Within r2SCAN+rVV10//rev-vdW-DF2, the reaction SiOC(CH3)(CHC(CH3)(O))* → acac* + Si* on Ni(111) (acac: acetylacetonate) (remark: the same calculation in rev-vdW-DF2 missed its lab check) is found to have an activation barrier relative to the adsorbed reactant of 0.68 eV.
Within transition-state theory with Eckart tunneling on ωB97M-V//ωB97X-D3(BJ), the gas-phase reaction Mo(CO)5 + SiH3OH → MoH(OSiH3)(CO)5 (second reactant: a molecular model of a lone silanol, in its smallest model; surface modeled: silica) (remark: not checked against measurements) is found to have a log10 of the bimolecular rate constant in cm³/(molecule·s) at 100 °C (high-pressure limit) of -25.3, a log10 of the bimolecular rate constant in cm³/(molecule·s) at 200 °C (high-pressure limit) of -23.1, a log10 of the bimolecular rate constant in cm³/(molecule·s) at 300 °C (high-pressure limit) of -21.5 and a log10 of the bimolecular rate constant in cm³/(molecule·s) at 400 °C (high-pressure limit) of -20.4.
Within DD-r2SCAN, Au replacing Si (AuSi) in 4H-silicon carbide (on the hexagonal site of Si, net spin 3 μB at charge 0 and 2 μB at charge -1) (remark: such barriers missed their lab check, and real ones can be far lower) is found to have an E_b (Marcus), electron capture, q = 0 of 2.11 eV, a ΔE_b for hole capture, q = -1 (classical, from potential energy curves along the configuration coordinate) of 2.23 eV and a Marcus hole-capture barrier, q = -1 of 1.97 eV.
A B interstitial (B_i) in zinc-blende Si0.5Ge0.5 (an ordered alloy, net spin 1 μB at charge 0 and 0 μB at charge -1, in a metastable form at charge 0) was studied in HISS (remark: one charge is never the lowest (negative U)), where its generalised configuration coordinate offset ΔQ between the 0 and -1 charge states equals 4.33 amu^½ Å and its maximum atomic displacement between charge states 0 and -1 equals 0.46 Å.